crystal & space group & case & functional & remark & result & observed \\
\hline
W3Re & Immm & -1.6% uniaxial strain along [010] & DFT-r2SCAN & - & density of electronic states g(E) within roughly 0.2 eV on either side of the Fermi level 0.575 states/eV per atom; Fermi velocity averaged over the Fermi surface 6.543 10⁵ m/s; E(ε) − E(0) 5.405 meV atom⁻¹; longitudinal stress in uniaxial tension (+) or compression (−) -6.752 GPa & - \\
melonite (NiTe$_2$) & - & -3% axial strain along [0001] at fixed cross-section & PBE+D3(BJ) & - & density of electronic states g(E) within roughly 0.2 eV on either side of the Fermi level 0.505 states/eV per atom; Fermi velocity averaged over the Fermi surface 6.230 10⁵ m/s; E(ε) − E(0) 6.454 meV atom⁻¹; longitudinal stress in uniaxial tension (+) or compression (−) -3.144 GPa & - \\
GaInAs2 & P4/mmm & - & DFT-PBEsol & - & density of electronic states g(E) within roughly 0.2 eV on either side of the Fermi level 0.372 states/eV per atom; Fermi velocity averaged over the Fermi surface 9.221 10⁵ m/s & - \\
tetragonal SrAl$_2$PbO$_6$ & P4/mmm, #123 & under 1.5 GPa pressure & DFT-PBE & - & density of electronic states g(E) within roughly 0.2 eV on either side of the Fermi level 0.505 states/eV per atom & - \\
α-Ta & - & - & optB88-vdW & - & density of electronic states g(E) within roughly 0.2 eV on either side of the Fermi level 1.365 states/eV per atom; Fermi velocity averaged over the Fermi surface 5.899 10⁵ m/s & - \\
CoPdNi2 & C2/m & -1% uniaxial strain along [100] & DFT-PBEsol & - & density of electronic states g(E) within roughly 0.2 eV on either side of the Fermi level 1.191 states/eV per atom; Fermi velocity averaged over the Fermi surface 2.652 10⁵ m/s; spin polarisation of the electronic states near the Fermi level -74.37 %; maximum spin magnetic moment on a single atom 1.809 μB; E(ε) − E(0) 1.160 meV atom⁻¹; longitudinal stress in uniaxial tension (+) or compression (−) -3.094 GPa & - \\
hexagonal Ni$_3$Sb & P6$_3$/mmc, #194 & - & WC & - & density of electronic states g(E) within roughly 0.2 eV on either side of the Fermi level 0.774 states/eV per atom & - \\
B2 CoAl & - & under 2.5 GPa pressure & DFT-r2SCAN & - & density of electronic states g(E) within roughly 0.2 eV on either side of the Fermi level 0.337 states/eV per atom; T$_m$ 2484 K & CoAl (Pm-3m) at ambient pressure: melting point 1918 K \\
Ti2PdZn & P4/mmm & - & DFT-r2SCAN & - & density of electronic states g(E) within roughly 0.2 eV on either side of the Fermi level 1.000 states/eV per atom; Fermi velocity averaged over the Fermi surface 2.874 10⁵ m/s & - \\
orthorhombic NbW$_3$ & Cmmm, #65 & - & DFT-PBEsol & - & density of electronic states g(E) within roughly 0.2 eV on either side of the Fermi level 0.407 states/eV per atom; Fermi velocity averaged over the Fermi surface 7.498 10⁵ m/s & - \\
monoclinic Ca$_2$ZnGe$_3$H$_2$ & Pm, #6 & (100) biaxial strain, ε = +0.8% & DFT-PBE & - & density of electronic states g(E) within roughly 0.2 eV on either side of the Fermi level 0.035 states/eV per atom; E(ε) − E(0) 0.839 meV atom⁻¹; avg. in-plane stress (+ = tension) 1.130 GPa & - \\
orthorhombic Ru$_2$NiAl$_3$ & Cmmm, #65 & (001) biaxial strain, ε$_∥$ = +1.5%, ε$_⊥$ = 0 & DFT-PBEsol & doubtful: the average over energy may be far from the value at the Fermi level itself, and can even change the other way & density of electronic states g(E) within roughly 0.2 eV on either side of the Fermi level 0.280 states/eV per atom & - \\
Cl$_2$InP$_2$V & Cm & - & PBE+D3(BJ) & - & density of electronic states g(E) within roughly 0.2 eV on either side of the Fermi level 0.516 states/eV per atom & - \\
tetragonal CaCuSnO$_4$ & I4mm, #107 & - & DFT-r2SCAN & - & density of electronic states g(E) within roughly 0.2 eV on either side of the Fermi level 0.101 states/eV per atom & - \\
β-LiPb & Pm$\bar{3}$m, #221 & - & DFT-PBEsol & - & density of electronic states g(E) within roughly 0.2 eV on either side of the Fermi level 0.356 states/eV per atom; Fermi velocity averaged over the Fermi surface 13.70 10⁵ m/s & - \\
cubic Pd$_2$CoNi & Fm$\bar{3}$m, #225 & under 6 GPa pressure & SCAN & - & density of electronic states g(E) within roughly 0.2 eV on either side of the Fermi level 0.693 states/eV per atom; Fermi velocity averaged over the Fermi surface 3.859 10⁵ m/s; spin polarisation of the electronic states near the Fermi level -71.62 %; maximum spin magnetic moment on a single atom 2.159 μB & - \\
B2 RuAl & Pm-3m & -1.5% biaxial strain in the (001) plane & DFT-r2SCAN & - & density of electronic states g(E) within roughly 0.2 eV on either side of the Fermi level 0.723 states/eV per atom; Fermi velocity averaged over the Fermi surface 5.979 10⁵ m/s; E(ε) − E(0) 7.355 meV atom⁻¹; avg. in-plane stress (+ = tension) -5.802 GPa & - \\
fluorite-type Al$_2$Pt & Fm$\bar{3}$m, #225 & - & vdW-DF-cx & - & density of electronic states g(E) within roughly 0.2 eV on either side of the Fermi level 0.396 states/eV per atom; Fermi velocity averaged over the Fermi surface 9.877 10⁵ m/s & - \\
hexagonal TiN & P6$_3$/mmc, #194 & - & DFT-PBE & - & density of electronic states g(E) within roughly 0.2 eV on either side of the Fermi level 0.354 states/eV per atom & - \\
Pb2ZrTaO6 & P4/mmm & -2.25% biaxial strain in the (001) plane, other dimensions held & DFT-PBEsol & - & density of electronic states g(E) within roughly 0.2 eV on either side of the Fermi level 0.414 states/eV per atom; E(ε) − E(0) 21.97 meV atom⁻¹; avg. in-plane stress (+ = tension) -11.56 GPa & - \\
orthorhombic TiVO$_4$ & Cmmm, #65 & (100) biaxial strain, ε = +1.2% & DFT-PBEsol & - & density of electronic states g(E) within roughly 0.2 eV on either side of the Fermi level 0.488 states/eV per atom; spin polarisation of the electronic states near the Fermi level 98.58 %; maximum spin magnetic moment on a single atom 0.923 μB; E(ε) − E(0) 4.930 meV atom⁻¹; avg. in-plane stress (+ = tension) 6.756 GPa & - \\
cubic Pt$_2$AuSn & Fm$\bar{3}$m, #225 & - & DFT-PBEsol & - & density of electronic states g(E) within roughly 0.2 eV on either side of the Fermi level 0.464 states/eV per atom; Fermi velocity averaged over the Fermi surface 8.664 10⁵ m/s & - \\
delta-WN & P-6m2 & - & DFT-PBEsol & - & density of electronic states g(E) within roughly 0.2 eV on either side of the Fermi level 0.517 states/eV per atom; Fermi velocity averaged over the Fermi surface 7.012 10⁵ m/s & - \\
hexagonal ZrCl$_3$ & P6$_3$/mcm, #193 & - & DFT (LDA) & doubtful & density of electronic states g(E) within roughly 0.2 eV on either side of the Fermi level 0.409 states/eV per atom & - \\